DFT-PBEsol predicts that CsTiS2 in R3m has a second-order elastic constant C33 of 139.6 GPa, a second-order elastic constant C44 of 33.77 GPa, a maximum local spin moment of 0.214 μ_B, an isotropic Poisson ratio (VRH) of 0.226, an aggregate compressional wave velocity VP of 4.674 km/s and a polycrystalline shear wave velocity of 2.782 km/s.

DFT-PBEsol predicts that Hf2Sn2C3O in R-3m (at 15 GPa) has a second-order elastic constant C33 of 388.8 GPa, a second-order elastic constant C44 of 82.61 GPa, an isotropic Poisson ratio (VRH) of 0.291, an aggregate compressional wave velocity VP of 6.059 km/s, a polycrystalline shear wave velocity of 3.290 km/s and a θD^el of 475.7 K.

DFT-PBEsol predicts that W4Ag in I4/m has a second-order elastic constant C33 of 383.8 GPa, a second-order elastic constant C44 of 116.5 GPa, an isotropic Poisson ratio (VRH) of 0.359, an aggregate compressional wave velocity VP of 4.652 km/s, a polycrystalline shear wave velocity of 2.183 km/s and a θD^el of 290.8 K.

DFT-r2SCAN predicts that AgGaS2 (silver gallium sulfide) in P-4m2 (lattice fixed to that of AgGaSe2) has a second-order elastic constant C33 of 54.47 GPa, a second-order elastic constant C44 of 24.03 GPa, an isotropic Poisson ratio (VRH) of 0.221, an aggregate compressional wave velocity VP of 3.892 km/s, a polycrystalline shear wave velocity of 2.329 km/s and a θD^el of 263.1 K. In the lab, unstrained AgGaS2 (I-42d) shows a Poisson's ratio of 0.37 and a Debye temperature of 255 K (T → 0 K).

DFT-PBEsol predicts that KLiZnS2 in I-4m2 (lattice fixed to that of RbLiZnS2) has a second-order elastic constant C33 of 44.85 GPa, a second-order elastic constant C44 of 5.48 GPa and an isotropic Poisson ratio (VRH) of 0.275.

DFT-PBEsol predicts that BaV4O6 in P4/mmm has a second-order elastic constant C33 of 341.5 GPa, a second-order elastic constant C44 of 124.0 GPa, an isotropic Poisson ratio (VRH) of 0.234, an aggregate compressional wave velocity VP of 8.064 km/s, a polycrystalline shear wave velocity of 4.750 km/s and a θD^el of 710.6 K.

rev-vdW-DF2 gives HfZr2S6 in P-31m (lattice fixed to that of HfTi2S6) a second-order elastic constant C33 of 83.32 GPa, a second-order elastic constant C44 of 20.32 GPa and an isotropic Poisson ratio (VRH) of 0.249.

DFT-PBEsol predicts that Ta3MoC4 in R-3m has a second-order elastic constant C33 of 574.6 GPa, a second-order elastic constant C44 of 268.4 GPa, an isotropic Poisson ratio (VRH) of 0.240, an aggregate compressional wave velocity VP of 6.935 km/s, a polycrystalline shear wave velocity of 4.056 km/s and a θD^el of 606.9 K.

DFT-PBEsol predicts that CsAgC2 in P4_2/mmc has a second-order elastic constant C33 of 12.85 GPa, a second-order elastic constant C44 of 2.14 GPa and an isotropic Poisson ratio (VRH) of 0.304.

DFT-PBEsol gives CaZrSeO6 in P312 (lattice fixed to that of CaZrTeO6) a second-order elastic constant C33 of 85.27 GPa, a second-order elastic constant C44 of 28.36 GPa, an isotropic Poisson ratio (VRH) of 0.272, an aggregate compressional wave velocity VP of 5.648 km/s, a polycrystalline shear wave velocity of 3.159 km/s and a θD^el of 437.9 K.

PBEsol+D3 gives Sr4CaO5 in I4/m a second-order elastic constant C33 of 224.0 GPa, a second-order elastic constant C44 of 60.66 GPa, an isotropic Poisson ratio (VRH) of 0.231, an aggregate compressional wave velocity VP of 6.399 km/s, a polycrystalline shear wave velocity of 3.786 km/s and a θD^el of 496.6 K.

DFT-PBEsol gives Ba2SrTlO in P4/mmm a second-order elastic constant C33 of 65.61 GPa, a second-order elastic constant C44 of 25.36 GPa, an isotropic Poisson ratio (VRH) of 0.259, an aggregate compressional wave velocity VP of 3.212 km/s, a polycrystalline shear wave velocity of 1.832 km/s and a θD^el of 194.5 K.